Calculated properties

At the r2SCAN with HSE06 band edges level, Co on C's site in 4H-SiC [P63mc] (on the 2a site with 4 Si neighbours at a mean 1.89 Å, in the growth that favours it most, with chemical potentials relative to the elements of -0.4 eV for Co and 0 eV for C) (remark: an unsure finite-size correction; not checked against measurements) shows a defect formation energy ΔH_D,q (q = +3, E_F = E_V) of 2.93 eV.